DFT results

Co2 Pd1 (space group #139), (102) surface / DFT-r2SCAN / work function 4.67 eV
CoPt3Al4 (space group Im-3m), (211) surface / DFT-r2SCAN / work function 4.82 eV
RbIrGa4Ge2 (space group P4/mmm), (100) surface / DFT-r2SCAN / work function 3.99 eV
As1 Pt1 Rh1 (space group #225), (111) surface / r²SCAN+rVV10 / work function 4.76 eV
Sc2Re3Os (space group P63/mmc), (10-10) surface / DFT-r2SCAN / work function 3.66 eV
Ca8 Sn2 Te9 (space group #164), (01-16) surface / DFT-r2SCAN / work function 4.37 eV
Co1 Mo3 Ti4 (space group #166), (11-26) surface / DFT-r2SCAN / work function 3.62 eV
Ag1 Hg3 Pd4 (space group #65), (011) surface / DFT-r2SCAN / work function 4.51 eV
N1 Ta1 W1 (space group #129), (001) surface / DFT-r2SCAN / work function 2.60 eV
ordered Zr0.2Ti0.8N (space group #87), (001) surface / DFT-PBEsol / work function 2.77 eV
Hf1 Mo1 Si1 (space group #62), (110) surface / DFT-r2SCAN / work function 3.94 eV
CrB-type ZrSi, (010) surface / DFT-r2SCAN / work function 3.14 eV